Simulation summary

With hybrid DFT (HSE06), we obtain for a neutral vacancy on the As sublattice (VAs) (site 2 of 2) in As$_{2}$Nb$_{5}$P$_{4}$Ta [Cm, #8] (36-atom simulation cell) a density of states within about 0.4 eV of the Fermi energy of 0.253 states/eV per atom. Calculations on an As atom occupying a Sn lattice site (AsSn) in Pd$_{7}$Sn [Fm$\bar{3}$m, #225] (substitution level 1/4) with BEEF-vdW yield a density of states within about 0.4 eV of the Fermi energy of 1.208 states/eV per atom. Calculations on the Ni$_{3}$Sc$_{2}$Si (10$\bar{1}$0) surface [P6$_{3}$/mmc, #194] (4.3 Å thick layer) with DFT (r2SCAN) yield a density of states within about 0.2 eV of the Fermi energy of 0.523 states/eV per atom. Calculations on the Ba$_{2}$F$_{6}$Mg (100) surface [I4/mmm, #139] (8.0 Å thick layer) with optPBE-vdW yield a theoretical E$_{g}$ (direct) of 5.562 eV.